compound & symmetry & method & result \\
\hline
Ru$_{3}$O$_{3}$F$_{8}$ & P4/mcc & HSE06 & calculated minimum direct band gap 2.01 eV \\
K$_{2}$ZnSi & Cmcm & r2SCAN & ΔH$_{f}$ -0.10 eV per atom \\